Calculated properties

Crystal, System, Method, Remark, Result
clean Ir(111), "ordered monolayer of the thiol C2H6S (R-SH → RS* + ½ H2, R = ethyl), 5.24 molecules per nm², 1 per cell", rev-vdW-DF2, not checked against measurements; a thicker slab probably binds a little more strongly, "average reaction energy per adsorbate (uncoated surface and gas as reference, negative = favourable) -1.72 eV; areal reaction energy ΔE/A (uncoated surface and gas as reference, ΔE < 0 favorable) -9.0 eV/nm²"
bare (1-102) surface of α-Al2O3, "ordered monolayer of the phosphonic acid C8H19O3P (R-PO(OH)2 → RPO3H* + H*, R = octyl, H* on a surface anion), 4.11 molecules per nm², 1 per cell", optB88-vdW on rev-vdW-DF2 geometries, not checked against measurements, "average reaction energy per adsorbate (uncoated surface and gas as reference, negative = favourable) -4.99 eV"
clean Ni(111), "ordered monolayer of the carboxylic acid C3H6O2 (R-COOH → RCOO* + ½ H2, R = ethyl), 4.81 molecules per nm², 1 per cell", BEEF-vdW on rev-vdW-DF2 geometries, not checked against measurements, "average reaction energy per adsorbate (uncoated surface and gas as reference, negative = favourable) -0.71 eV; work function of the surface without the monolayer 5.28 eV"
bare rutile TiO2(110), "ordered monolayer of the carboxylic acid C12H24O3 (R-COOH → RCOO* + H*, R = 11-hydroxyundecyl, H* on a surface anion), 5.23 molecules per nm², 2 per cell", BEEF-vdW on rev-vdW-DF2 geometries, "not checked against measurements; sensitive to the slab's thickness; not every molecule is bonded to the surface; protons moved, so the layer isn't quite the equation's product", "average reaction energy per adsorbate (uncoated surface and gas as reference, negative = favourable) -1.71 eV"
bare RuAl(110), "ordered monolayer of the sulfonic acid C12H26O3S (R-SO3H → RSO3* + ½ H2, R = dodecyl), 3.99 molecules per nm², 1 per cell", optB88-vdW on rev-vdW-DF2 geometries, not checked against measurements; r2SCAN+rVV10's magnetism here may be an artefact, "average reaction energy per adsorbate (uncoated surface and gas as reference, negative = favourable) -3.00 eV"
"bare tetragonal SrTiO3(001), TiO2-ended", "ordered monolayer of the phosphonic acid C8H19O3P (R-PO(OH)2 → RPO3H* + H*, R = octyl, H* on a surface anion), 2.2 molecules per nm², 2 per cell", r²SCAN+rVV10 on rev-vdW-DF2 geometries, not checked against measurements, "average reaction energy per adsorbate (uncoated surface and gas as reference, negative = favourable) -3.87 eV"
adsorbate-free monoclinic ZrO2(001) surface, "ordered monolayer of the amine C6H7N (R-NH2 → RNH2*, R = phenyl), 2.48 molecules per nm², 2 per cell", r²SCAN+rVV10 on rev-vdW-DF2 geometries, not checked against measurements; the surface may rebuild to a lower form; includes a rearrangement of the surface, "average reaction energy per adsorbate (uncoated surface and gas as reference, negative = favourable) -1.78 eV"
clean Al(111), "ordered monolayer of the phosphonic acid C11H26NO3P (R-PO(OH)2 → RPO3H* + ½ H2, R = 11-aminoundecyl), 3.63 molecules per nm², 1 per cell", r²SCAN+rVV10 on rev-vdW-DF2 geometries, not checked against measurements; a thicker slab binds a little more weakly, "average reaction energy per adsorbate (uncoated surface and gas as reference, negative = favourable) -3.44 eV"
uncovered (10-10) surface of hexagonal wurtzite-type ZnO, "ordered monolayer of the thiol C11H24OS (R-SH → RS* + H*, R = 11-hydroxyundecyl, H* on a surface anion), 4.47 molecules per nm², 3 per cell", BEEF-vdW on rev-vdW-DF2 geometries, not checked against measurements, "average reaction energy per adsorbate (uncoated surface and gas as reference, negative = favourable) -2.23 eV"
"bare θ-TaN(0001), ending in Ta", "ordered monolayer of the phosphonic acid C8H19O3P (R-PO(OH)2 → RPO3H* + ½ H2, R = octyl), 4.48 molecules per nm², 1 per cell", r²SCAN+rVV10 on rev-vdW-DF2 geometries, "not checked against measurements; the uncoated surface has a lower, rebuilt form", "average reaction energy per adsorbate (uncoated surface and gas as reference, negative = favourable) -3.87 eV"
bare Ta(110), "ordered monolayer of the carboxylic acid C3H6O2 (R-COOH → RCOO* + ½ H2, R = ethyl), 4.35 molecules per nm², 1 per cell", rev-vdW-DF2, "not checked against measurements; a carboxylate has bent over, and binds through its carbon too", "average reaction energy per adsorbate (uncoated surface and gas as reference, negative = favourable) -3.41 eV; areal reaction energy ΔE/A (uncoated surface and gas as reference, ΔE < 0 favorable) -14.8 eV/nm²"
unfunctionalized GaN(10-10), "ordered monolayer of the carboxylic acid C12H25NO2 (R-COOH → RCOO* + H*, R = 11-aminoundecyl, H* on a surface anion), 2.43 molecules per nm², 2 per cell", r²SCAN+rVV10 on rev-vdW-DF2 geometries, not checked against measurements, "average reaction energy per adsorbate (uncoated surface and gas as reference, negative = favourable) -4.58 eV"